First-principles data

Crystal, Space group, System, Theory, Result
orthorhombic O4 Sc1 Ta1, Pnc2, +1.6% axial strain in the [001] direction, DFT (PBE), "energy relative to the unstrained cell 1.571 meV/atom; uniaxial stress, positive in tension 2.627 GPa"
monoclinic ordered Si₀.₅Ge₂.₅N₄, Pm, ε_biax = +0.8% in the (001) plane, DFT (r2SCAN), "energy relative to the unstrained cell 1.684 meV/atom; mean in-plane stress, positive in tension 2.983 GPa"